Computed values

1. TlVOBr3Cl [P1]: rVV10 bulk modulus 21 GPa
2. BeSnSb<sub>2</sub> [I-42d, tetragonal]: r2SCAN bulk modulus 52 GPa